DFT results

Crystal & Space group & Case & Method & Remark & top zone-centre optical mode [cm-1] \\
\hline
monoclinic ordered Sn$_{0.125}$Si$_{0.875}$ & Cm & +1.6% biaxial strain parallel to (001) & PET-OMat-S (machine-learned potential) & without LO-TO splitting & 481 \\